Computed values

With rev-vdW-DF2//r2SCAN+rVV10, we obtain for the reaction EtSH → C2H5S* + H* (EtSH = ethanethiol) on bare Mo(110) slab (1.12 nm² periodic slab model) (remark: not checked against measurements) a reaction energy to the adsorbed products, relative to the separated reactants of -3.34 eV.
Calculations on the dissociation of adsorbed ZnF into adsorbed Zn and F on Ru(0001) with rev-vdW-DF2 (remark: this method puts whole depositions too far uphill) yield a reaction energy relative to isolated adsorbed species, without coadsorbate interactions of 0.11 eV.